{"formula": "TaAl8 intermetallic", "sg": "No. 139", "xc": "HSE06", "computed band gap [eV]": 0.00}
{"formula": "vanadium nitride V4N", "sg": "No. 221", "xc": "SevenNet-0 (machine-learned potential)", "remark": "without LO-TO splitting", "highest-frequency Γ mode without LO–TO splitting [1/cm]": 529}
{"formula": "MnN2Se2", "sg": "No. 164", "xc": "PBEsol", "total magnetic moment per atom [μB per atom]": 0.58}
{"formula": "Ba3ZrTi2O9", "sg": "Pmm2", "case": "+2% biaxial strain in the (010) plane", "xc": "r2SCAN", "first-shell O bond distance (max.) [Å]": 2.151, "strain along the (010) plane normal [%]": -1.244}
{"formula": "Al3PAs2", "sg": "I-4m2", "xc": "LMBJ", "computed smallest direct gap [eV]": 2.486}
{"formula": "AgBC4P4", "sg": "No. 215", "xc": "GW (G₀W₀@HSE06)", "absorption edge at α = 10 μm⁻¹ [eV]": 5.627, "reflectance at 589 nm [%]": 9.341, "n(589 nm)": 1.880, "k at 589 nm": 0.000, "n(193 nm)": 2.291, "k at 193 nm": 2.248}
{"formula": "C22H18N2O2S4", "sg": "No. 14", "xc": "PET-OMAD-S+D3(BJ) (machine-learned potential)", "remark": "doubtful: it relaxed to a cell whose proportions differ from the given one's by over 8%; without LO-TO splitting", "highest-frequency Γ mode without LO–TO splitting [1/cm]": 3100}
{"formula": "hafnium zirconium titanium nitride Hf2ZrTiN4", "sg": "No. 12", "case": "-1.5% biaxial strain in the (100) plane", "xc": "SCAN", "computed band gap [eV]": 0.00}